r2SCAN+rVV10 predicts that a free-standing (100) slab of polar orthorhombic (Pca21) HfO₂ with 12 cation layers (polar axis along c, clean surfaces) (remark: not checked against measurements) has an effective coordination number (ECoN) of cation layer 1, counted from the surface (average of the two surfaces) of 4.9, an effective coordination number (ECoN) of cation layer 2, counted from the surface (average of the two surfaces) of 6.3, an effective coordination number (ECoN) of cation layer 3, counted from the surface (average of the two surfaces) of 6.7, an effective coordination number (ECoN) of cation layer 4, counted from the surface (average of the two surfaces) of 6.8, an effective coordination number (ECoN) of cation layer 5, counted from the surface (average of the two surfaces) of 6.8 and an effective coordination number (ECoN) of cation layer 6, counted from the surface (average of the two surfaces) of 6.8.

HSE06 predicts that LaRu3Si2 [P6/mmm] (r2SCAN structure) has a ρλ along the a axis at constant λ of 67.4 ×10⁻¹⁶ Ω m², a (ρ₀λ)_c, constant mean free path of 19.7 ×10⁻¹⁶ Ω m² and a product of bulk resistivity and electron mean free path ρ0λ (constant λ, conductivity averaged over directions) of 37.3 ×10⁻¹⁶ Ω m².